First-principles data

bilayer of H-MoSTe (S-Mo-Te from the bottom) sliding from AbA BcB to AbA CaC stacking, sites labeled bottom to top, uppercase for anions and lowercase for cations by DFT (LDA) (remark: not checked against measurements) → a (constrained to the monolayer lattice constant a<sub>ML</sub>) 3.292 Å
bilayer of WSiGeN4 (N-Si-N-W-N-Ge-N from the bottom) on MoSi2N4 sliding from AbBcBbA BcCaCcB to AbBcBbA CaAbAaC stacking, stacking listed bottom to top, anions in uppercase, layers strained to a common in-plane lattice constant by optB86b-vdW (remark: not checked against measurements) → lattice constant 2.929 Å, change in the potential step ΔV = V(vacuum above) − V(vacuum below) -304.7 mV, switchable 2D polarization (half the absolute change in out-of-plane dipole moment per unit area) 1.349 pC/m, peak interlayer shear stress (out of AbBcBbA CaAbAaC stacking) 497 MPa
a bilayer of GaSe-type Ga2SeTe (Se-Ga-Ga-Te from the bottom) on SnSe2 sliding from AbC AbbA to AbC BccB stacking, sites lettered from the bottom, anions in capitals, strained to a common lattice by r²SCAN+rVV10 (remark: not checked against measurements) → lattice constant 3.866 Å, biaxial lattice strain on SnSe<sub>2</sub> 1.31 %, biaxial strain of the GaSe-type Ga2SeTe (Se-Ga-Ga-Te from the bottom) layer -1.25 %, magnitude of the electrostatic potential step across a lone GaSe-type Ga2SeTe layer on this lattice 0.339 V, change in the potential step ΔV = V(vacuum above) − V(vacuum below) 9.4 mV, switchable 2D polarization (half the absolute change in out-of-plane dipole moment per unit area) 0.041 pC/m
5-layer stack of InSe in AbbA CaaC AbbA BccB CaaC stacking, sites labeled bottom to top, uppercase for anions and lowercase for cations by rev-vdW-DF2 (remark: not checked against measurements) → a (constrained to the monolayer lattice constant a<sub>ML</sub>) 4.035 Å, change in electrostatic potential from the bottom vacuum to the top vacuum -10.3 mV, 2D electric polarization along the upward surface normal -0.091 pC/m